Simulation summary

At the HSE06+D3(BJ) level, W₃VS₅Se₃ [P3m1] shows a largest on-site spin moment of 1.206 μB.
According to r2SCAN+rVV10, Sr₂CoZnO₂Se₂ [Cm] has a largest on-site spin moment of 2.276 μB.
According to r²SCAN, a neutral hafnium self-interstitial in Hf₄ZrS₉Se [P3m1] (60-atom supercell) has a largest on-site spin moment of 0.000 μB.
At the HSE level, the (11-20) surface plane of CoPt₂Cu [R3m] (film 4.0 angstroms in thickness) shows a largest on-site spin moment of 2.294 μB.
At the HSE level, the (100) surface of Ti2VO6 [Pnnm] (9.3 Å film) (remark: doubtful: the run may have ended in a false, metastable or unconverged electronic or spin state) shows a largest on-site spin moment of 1.531 μB.
According to GGA-PBEsol, CeBr₃ [P6₃/m] has a largest on-site spin moment of 0.985 μB.
According to GGA-PBEsol, a neutral oxygen vacancy (site 3 of 5) in ScAgH₄Cr₂O₁₀ [P-1] (36-atom supercell) (remark: doubtful: differences from other cells or methods may come from unequal k-meshes, smearings or other settings) has a largest on-site spin moment of 0.744 μB.
At the PBEsol+U level, Li₂PbMnCl₆ [R-3] shows a largest on-site spin moment of 4.459 μB.